Crystal & Space group & System & Theory & Shortest N-Cu distance [Å] \\
\hline
copper (Cu) & Fm-3m & Mg_Cu-N_i pair, 108-site supercell, pair separation 2.00 Å, 4 common host neighbors, N coordinated by 5 Cu & r2SCAN & 1.89 \\